Computed values

| crystal | space group | functional | result |
|---|---|---|---|
| Ni12SiB5 | Immm | r2SCAN | average net Bader charge per Ni atom 0.06 e; average net Bader charge per Si atom 0.26 e; average net Bader charge per B atom -0.19 e |
| monoclinic La8Y2Mg | C2/m, No. 12 | r2SCAN | average net Bader charge per La atom 0.15 e; average net Bader charge per Y atom -0.22 e; average net Bader charge per Mg atom -0.76 e |
| orthorhombic NbPdPt6 | Fmmm, No. 69 | r2SCAN | average net Bader charge per Nb atom 1.72 e; average net Bader charge per Pd atom -0.03 e; average net Bader charge per Pt atom -0.28 e |
| K5HF4 | C2/m | r2SCAN | average net Bader charge per K atom 0.85 e; average net Bader charge per H atom -0.76 e; average net Bader charge per F atom -0.87 e |
| cubic Bi12SnO20 | I23, No. 197 | r2SCAN | average net Bader charge per Bi atom 1.89 e; average net Bader charge per Sn atom 2.33 e; average net Bader charge per O atom -1.25 e |
| monoclinic NaLiRhF5 | C2/c, No. 15 | r2SCAN | average net Bader charge per Na atom 0.92 e; average net Bader charge per Li atom 0.91 e; average net Bader charge per Rh atom 1.68 e; average net Bader charge per F atom -0.70 e |
| monoclinic Mg3AuIn | C2/m, No. 12 | r2SCAN | average net Bader charge per Mg atom 1.45 e; average net Bader charge per Au atom -2.52 e; average net Bader charge per In atom -1.82 e |
| Pb4VSb3O13 | Cm | r²SCAN+U | average net Bader charge per Pb atom 1.39 e; average net Bader charge per V atom 2.02 e; average net Bader charge per Sb atom 3.08 e; average net Bader charge per O atom -1.29 e |